Calculated properties

According to HSEsol, YScIn2N4 in R-3m has a calculated band gap of 3.0 eV.